Simulation summary

Task: estimate the r2SCAN result for HfNiGe (F$\bar{4}$3m).
Answer: bulk modulus 159 GPa

Q: What does MACE-MPA-0 (machine-learned potential) give for Co$_3$FeSi$_4$ (R3)?
A: The bulk modulus is 238 GPa.